LiI (P63mc), type: rock salt / the RPA on a second structure type (on r2SCAN's orbitals) / relative energy of the rock-salt form by the RPA: 14 meV per atom